Within DFT-r2SCAN, magnesium sesquicarbide (Mg2C3) in C2/m is found to have a mean bond length at the Mg site for 6-fold coordination of 2.349 Å.